First-principles data

PBE predicts that a (0 1 1)-oriented surface of lithium lanthanum germanide (Li4La3Ge4) in No. 71 has an E_surf of 0.94 J m⁻².